{"formula": "Mn2Rh4SnGe", "sg": "P4/mmm, no. 123", "xc": "r2SCAN", "density [g/cm³]": 10.19, "energy above competing phases [meV/atom]": 7, "cohesive energy [eV/atom]": 5.00, "states at Fermi level [per eV per atom]": 0.30}
{"formula": "BiCoGeO5", "sg": "C2/c", "xc": "r²SCAN+U+rVV10", "density [g/cm³]": 7.25, "energy above competing phases [meV/atom]": 63}
{"formula": "CdFe6In6SnO21", "sg": "P6_3/m, no. 176", "xc": "r²SCAN+U", "density [g/cm³]": 6.27, "energy above competing phases [meV/atom]": 36}
{"formula": "Ta2Zn4N", "sg": "P2/m, no. 10", "xc": "r2SCAN", "density [g/cm³]": 10.68, "energy above competing phases [meV/atom]": 92, "cohesive energy [eV/atom]": 4.18, "states at Fermi level [per eV per atom]": 0.34}
{"formula": "Mn2Ni3Si3", "sg": "P21/m", "xc": "r2SCAN", "density [g/cm³]": 6.39, "energy above competing phases [meV/atom]": 59, "cohesive energy [eV/atom]": 4.76, "states at Fermi level [per eV per atom]": 0.35}
{"formula": "Ba2SnMo2N4", "sg": "P1, no. 1", "xc": "r2SCAN", "density [g/cm³]": 5.74, "energy above competing phases [meV/atom]": 72, "cohesive energy [eV/atom]": 4.95, "states at Fermi level [per eV per atom]": 0.31}
{"formula": "Y3O4", "sg": "Pnma", "xc": "r2SCAN", "density [g/cm³]": 5.84, "energy above competing phases [meV/atom]": 105, "cohesive energy [eV/atom]": 6.97}
{"formula": "lithium perrhenate", "sg": "F-43m, no. 216", "xc": "r2SCAN", "density [g/cm³]": 2.84, "energy above competing phases [meV/atom]": 21, "cohesive energy [eV/atom]": 5.39, "measured": "LiReO4 (phase not stated): density = 4.61 g/cm³"}
{"formula": "Ag4RuO5", "sg": "P-1, no. 2", "xc": "r2SCAN", "density [g/cm³]": 7.25, "energy above competing phases [meV/atom]": 0, "cohesive energy [eV/atom]": 3.67}
{"formula": "NiV2Cl6", "sg": "R-3, no. 148", "xc": "r²SCAN+U", "density [g/cm³]": 3.09, "energy above competing phases [meV/atom]": 3}
{"formula": "aluminium phosphide", "sg": "Pbam, no. 55", "xc": "LAK", "density [g/cm³]": 2.27, "energy above competing phases [meV/atom]": 43, "measured": "AlP (cubic, F-43m): density = 2.4 g/cm³ (300 K)"}
{"formula": "alpha-CF4", "sg": "C2/c", "xc": "optB86b-vdW", "density [g/cm³]": 2.24, "energy above competing phases [meV/atom]": -1079}
{"formula": "VRh2Be", "sg": "Fm-3m, no. 225", "xc": "PBEsol", "density [g/cm³]": 9.15, "energy above competing phases [meV/atom]": 78, "states at Fermi level [per eV per atom]": 1.06}
{"formula": "Y3AlN4", "sg": "Pca2_1, no. 29", "xc": "r2SCAN", "density [g/cm³]": 5.29, "energy above competing phases [meV/atom]": 59, "cohesive energy [eV/atom]": 6.21}
{"formula": "RuSiO4", "sg": "Pmma, no. 51", "xc": "r2SCAN", "density [g/cm³]": 4.72, "energy above competing phases [meV/atom]": 194, "cohesive energy [eV/atom]": 5.63}
{"formula": "VPdAu", "sg": "C2", "xc": "r2SCAN", "density [g/cm³]": 12.69, "cohesive energy [eV/atom]": 4.27, "states at Fermi level [per eV per atom]": 0.562}